Computed values

Within PBEsol, Li4Cd2SnGeS8 [#6] is found to have an average ε∞ of 5.120 and a zero-frequency electronic refractive index (directional average) of 2.263.

Within PBEsol, luzonite-type InGa3P4 (remark: doubtful) is found to have an average ε∞ of 10.97 and a zero-frequency electronic refractive index (directional average) of 3.313.

Within PBEsol, wulfenite (lead molybdate) is found to have an average ε∞ of 5.502, a zero-frequency electronic refractive index (directional average) of 2.346 and an optical birefringence (extraordinary minus ordinary) of -0.107. In the lab, it shows a refractive index of 2.4 (wulfenite, at 589 nm, single value listed) and a size of the birefringence of 0.12 (wulfenite, single crystal, at 589 nm).

Within PBEsol+D3(BJ), Al4AsP3 [#215] (remark: doubtful) is found to have an average ε∞ of 8.558 and a zero-frequency electronic refractive index (directional average) of 2.925.